DFT results

crystal & symmetry & functional & electronic DOS in a window of about ±0.4 eV centered on the Fermi energy [states/eV per atom] \\
\hline
SrCuGe & P4/nmm, #129 & hybrid DFT (HSE06) & 0.401 \\